When orthorhombic TiGeO4 (Cmmm) is calculated with PBEsol (remark: without LO-TO splitting), the top zone-centre optical mode is 799 cm⁻¹.